Calculated properties

amorphous InGaZnO$_4$ cooled from the melt at 3 K/ps, O atom (neighbours Ga at 1.89 Å (which has 4 O), In at 2.09 Å (6 O), Zn at 2.18 Å (3 O), In at 2.18 Å (6 O); 2.99 Å from the defect) at interstitial H (charge -1; as H on metal; nearest metals Zn at 1.5 Å, Ga at 2.5 Å, Ga at 2.7 Å, In at 2.9 Å and Ga at 3.0 Å) by LAK ΔSCF on r2SCAN geometries (remark: not checked against measurements; a learned potential made the glass; usually not the lowest form at this charge; includes a lasting rearrangement of the glass; without the cell's charged background, about 0.2 eV higher per unit of positive charge) -> O 1s binding energy relative to the average for oxygen in the defect-free film 0.46 eV